First-principles data

- hexagonal Cu3Sn [P6_3/mmc], -1% biaxial strain in the (0001) plane: r2SCAN perpendicular strain ε_⊥ along the (0001) normal 0.920 %